DFT results

Crystal  Symmetry  Theory  Remark  Result
GaAlSe$_{3}$  Cc, #9  SevenNet-l3i5 (machine-learned potential)  -  G$_{VRH}$ 9.81 GPa; E$_{Hill}$ 25.80 GPa; highest Gamma-point phonon wavenumber of the calculated cell 408.0 cm^-1; mixing enthalpy with respect to I41md Ga$_{2}$Se$_{3}$ and I41md Al$_{2}$Se$_{3}$ 0.010 meV atom⁻¹; Poisson's ratio (Voigt–Reuss–Hill average) 0.316; longitudinal sound speed in the polycrystalline material 3.093 km/s
Y$_{2}$BaO$_{2}$  I4/mmm, #139  MACE-MPA-0 (machine-learned potential)  -  G$_{VRH}$ 14.09 GPa; E$_{Hill}$ 36.88 GPa; C11 65.98 GPa; C12 17.34 GPa; C13 19.65 GPa; C33 46.57 GPa
HgZn2Se3  Imm2  Stillinger-Weber (force field)  -  G$_{VRH}$ 24.00 GPa; E$_{Hill}$ 63.50 GPa; Poisson's ratio (Voigt–Reuss–Hill average) 0.323; longitudinal sound speed in the polycrystalline material 3.776 km/s; shear sound speed (polycrystalline) 1.932 km/s; Debye temperature (elastic) 222.0 K
ordered Rb$_{2}$Se$_{0.5}$Te$_{0.5}$  P4/mmm, #123  DFT-PBEsol  -  G$_{VRH}$ 6.29 GPa; E$_{Hill}$ 16.40 GPa; C11 21.92 GPa; C12 10.47 GPa; C13 9.16 GPa
Ag$_{2}$KSbCl$_{6}$  R$\bar{3}$, #148  DFT-PBEsol  -  G$_{VRH}$ 5.47 GPa; E$_{Hill}$ 14.63 GPa; C11 28.05 GPa; C12 14.76 GPa; C13 9.73 GPa
LiSi$_{2}$Sb$_{3}$  Imm2, #44  DFT-HSE06  -  G$_{VRH}$ 20.99 GPa; E$_{Hill}$ 54.01 GPa; Poisson's ratio (Voigt–Reuss–Hill average) 0.286; longitudinal sound speed in the polycrystalline material 4.041 km/s; shear sound speed (polycrystalline) 2.211 km/s; Debye temperature (elastic) 242.9 K
Mg$_{3}$Rb$_{2}$GeP$_{4}$  C222, #21  DFT-PBEsol  -  G$_{VRH}$ 16.42 GPa; E$_{Hill}$ 40.81 GPa; Poisson's ratio (Voigt–Reuss–Hill average) 0.243; longitudinal sound speed in the polycrystalline material 4.067 km/s; shear sound speed (polycrystalline) 2.370 km/s; Debye temperature (elastic) 267.6 K
SnTl$_{2}$ZnAs$_{4}$  I$\bar{4}$2m, #121  PET-OMat-S (machine-learned potential)  -  G$_{VRH}$ 20.22 GPa; E$_{Hill}$ 52.43 GPa; C11 56.91 GPa; C12 36.06 GPa; C13 34.55 GPa; C33 62.52 GPa
SnRhV  F$\bar{4}$3m, #216  DFT-PBEsol  -  G$_{VRH}$ 49.05 GPa; E$_{Hill}$ 133.9 GPa; C11 231.6 GPa; C12 131.2 GPa; C44 48.31 GPa
ZrSi$_{2}$C$_{3}$  Imm2, #44  SevenNet-0 (machine-learned potential)  -  G$_{VRH}$ 68.45 GPa; E$_{Hill}$ 183.5 GPa; Poisson's ratio (Voigt–Reuss–Hill average) 0.340; longitudinal sound speed in the polycrystalline material 8.233 km/s; shear sound speed (polycrystalline) 4.051 km/s; Debye temperature (elastic) 588.7 K
PtNi2Co3  P4/mmm  PET-OMat-S (machine-learned potential)  -  G$_{VRH}$ 99.73 GPa; E$_{Hill}$ 248.2 GPa; C11 344.5 GPa; C12 55.85 GPa; C13 115.2 GPa; C33 210.9 GPa
Mn$_{4}$BeSe$_{2}$Te$_{3}$  Cm, #8  SevenNet-l3i5 (machine-learned potential)  not the ground state  G$_{VRH}$ 12.40 GPa; E$_{Hill}$ 34.40 GPa; Poisson's ratio (Voigt–Reuss–Hill average) 0.387; longitudinal sound speed in the polycrystalline material 3.822 km/s; shear sound speed (polycrystalline) 1.642 km/s; Debye temperature (elastic) 182.4 K